First-principles data

L12 ScGa3 (Pm-3m), (100) surface, ending in 2 Ga over ScGa / DFT (r2SCAN) / work function: 4.41 eV
PrPdPb (11-21) (P-62m), terminated by PdPb over Pr / DFT (r2SCAN) / work function: 3.91 eV
Ti<sub>3</sub>Pt<sub>4</sub>Bi<sub>2</sub>Sb<sub>2</sub> (101) (I-42m), terminated by Pt over Sb / DFT (r2SCAN) / work function: 4.42 eV
Ca<sub>2</sub>FePtO<sub>6</sub> (10-1) (P2<sub>1</sub>/c), terminated by 2 O over O / DFT (r2SCAN) / work function: 5.57 eV
VW<sub>2</sub>MnB<sub>4</sub> (010) (Pmm2), terminated by VMnB<sub>2</sub> over W<sub>2</sub>B<sub>2</sub> / DFT (r2SCAN) / work function: 4.28 eV
A15 Nb<sub>3</sub>Bi (100), terminated by Nb over Nb<sub>2</sub>Bi / DFT (r2SCAN) / work function: 3.59 eV
La<sub>6</sub>Mg<sub>5</sub>Ga (010) (Cmmm), terminated by Mg over Mg and 2 La / DFT (r2SCAN) / work function: 3.40 eV
CaHfPt<sub>2</sub> (100) (P4/mmm), terminated by a half layer of Pt over CaHf / DFT (r2SCAN) / work function: 4.16 eV
WC-type RuB (0001), terminated by a half layer of B over Ru / DFT (r2SCAN) / work function: 5.39 eV
C15 LuFe<sub>2</sub> (100), terminated by a half layer of Fe over Lu / DFT (r2SCAN) / work function: 3.44 eV
Gd<sub>3</sub>ZnO (110) (Pm-3m), terminated by a half layer of Gd over GdZnO / DFT (r2SCAN) / work function: 2.75 eV
ZrCoIrIn (100) (F-43m), terminated by CoIr over ZrIn / DFT (r2SCAN) / work function: 4.39 eV
Co<sub>2</sub>VAl (111) (Fm-3m), terminated by a half layer of Al over Co / DFT (r2SCAN) / work function: 4.50 eV
Zr<sub>2</sub>Ti<sub>2</sub>N<sub>3</sub> (100) (C2/m), terminated by N over Zr / DFT (r2SCAN) / work function: 4.98 eV
Fe3Co4Ge2 (P-3m1), (01-13) surface, ending in Fe3Co4Ge2 over Fe3Co4Ge2 / DFT (r2SCAN) / work function: 4.74 eV
Ba<sub>7</sub>Ga<sub>4</sub>Sb<sub>9</sub> (100) (Pmmn), terminated by Ba<sub>3</sub>Ga<sub>2</sub>Sb<sub>5</sub> over Ga / r²SCAN+rVV10 / work function: 3.85 eV
Sc<sub>3</sub>SiSe<sub>2</sub> (110) (C2/c), terminated by Sc over Se / DFT (r2SCAN) / work function: 2.66 eV
EuPdTl<sub>2</sub> (100) (Cmcm), terminated by EuPdTl<sub>2</sub> over EuPdTl<sub>2</sub> / DFT (r2SCAN) / work function: 3.49 eV
BaAl2Si2 (Pnma), (100) surface, ending in half a plane of Ba over Si / DFT (r2SCAN) / work function: 2.31 eV
Sr<sub>2</sub>Au<sub>3</sub>GaAl<sub>4</sub> (001) (P-4m2), terminated by a half layer of Sr over Al / DFT (r2SCAN) / work function: 2.68 eV
Sc<sub>6</sub>Ga<sub>2</sub>CO (101) (P4/mmm), terminated by ScGa over Sc<sub>2</sub>C / DFT (r2SCAN) / work function: 3.56 eV
Mn<sub>4</sub>As<sub>3</sub> (001) (C2/m), terminated by Mn over As and As / DFT (r2SCAN) / work function: 4.45 eV
La2Ni5C3 (P4/mbm), (110) surface, ending in C over La2C2 / DFT (r2SCAN) / work function: 2.68 eV
Ba<sub>2</sub>MgIn<sub>7</sub> (001) (P-4m2), terminated by In over MgIn / DFT (r2SCAN) / work function: 4.11 eV
Sc2Al (P63/mmc), (0001) surface, ending in half a plane of Sc over ScAl / DFT (r2SCAN) / work function: 2.98 eV
SmPdSn (Pnma), (001) surface, ending in PdSn over Sm / DFT (r2SCAN) / work function: 4.38 eV
MnIr<sub>2</sub> (001) (Cm), terminated by Ir over Ir and Ir / DFT (r2SCAN) / work function: 5.57 eV
La<sub>6</sub>P<sub>3</sub>SeS<sub>2</sub> (001) (C2/m), terminated by P over La and Se / r²SCAN+rVV10 / work function: 4.12 eV
Ba4Sr8Ca (R-3m), (0001) surface, ending in half a plane of Ca over Sr / DFT (r2SCAN) / work function: 2.65 eV
Co<sub>3</sub>N (0001) (P6<sub>3</sub>22), terminated by 3 Co over N / DFT (r2SCAN) / work function: 4.68 eV
La<sub>2</sub>IrIn<sub>8</sub> (001) (P4/mmm), terminated by LaIn over 2 In / DFT (r2SCAN) / work function: 3.25 eV
ZrTe<sub>2</sub> (0001) (P6<sub>3</sub>mc), terminated by Te over Zr / r²SCAN+rVV10 / work function: 5.05 eV